Computed values

r2SCAN+rVV10 gives the reaction Mo(CO)6 → Mo(CO)5* + CO at a full inhibitor layer of 1,3-dimethylimidazol-2-ylidene (bound by IMe + H* → C5H9N2*; 0.7 per nm²) on amorphous SiO2 surface bearing 4.1 OH groups per nm² (supercell area of 1.45 nm²) (remark: not checked against measurements; an unconfirmed saddle; one patch of a glass that a learned potential made; the slab has a lower form) a saddle-point energy relative to the isolated reactants of 0.47 eV, a transition-state energy relative to the adsorbed state of 1.13 eV and an inhibitor-induced shift in transition-state energy (inhibited minus uninhibited surface, each at its best site) of 0.10 eV.